| compound | symmetry | system | theory | remark | result |
|---|---|---|---|---|---|
| L12 Cu₃Ag | Pm3̄m | - | HSE06 | doubtful | mean Fermi velocity 11.66 10⁵ m/s |
| Fe2 Mn1 Pd1 | Fm3̄m | under 5 GPa pressure | GGA-PBEsol | - | mean Fermi velocity 1.774 10⁵ m/s; largest spin moment on one atom 2.605 μB |
| Cu3Au-type Ni₃Sn | - | -1.2% [001] uniaxial strain | LDA | - | mean Fermi velocity 1.464 10⁵ m/s |
| B2 lead selenide | - | under 2 GPa pressure | SCAN | - | mean Fermi velocity 4.985 10⁵ m/s |
| Al1 Mg1 | C2/m | lattice fixed to that of MgGa | vdW-DF-cx | doubtful | mean Fermi velocity 10.63 10⁵ m/s |
| lanthanum bismuthide | P4/mmm | under 4.5 GPa pressure | TM | doubtful | mean Fermi velocity 3.757 10⁵ m/s |
| hcp rhodium | P6₃/mmc | - | HSE06 | doubtful | mean Fermi velocity 6.292 10⁵ m/s |
| NiAs-type titanium monoantimonide | - | - | LDA | doubtful | mean Fermi velocity 1.856 10⁵ m/s |
| Pd3 V1 | Pm3̄m | - | LDA | doubtful | mean Fermi velocity 2.017 10⁵ m/s |
| B3 hafnium nitride | - | - | GGA-PBEsol | doubtful | mean Fermi velocity 7.501 10⁵ m/s |
| In2 Sr1 | P6/mmm | - | GGA-PBEsol | - | mean Fermi velocity 7.899 10⁵ m/s; shear modulus (Hill average) 23.67 GPa; Young's modulus (Hill average) 58.22 GPa; elastic constant C11 82.30 GPa; elastic constant C12 24.25 GPa; elastic constant C13 26.65 GPa |
| Pd2 Si1 | I4/mmm | under +3.38% shear between [100] and [001] | HSE06 | doubtful | mean Fermi velocity 10.16 10⁵ m/s |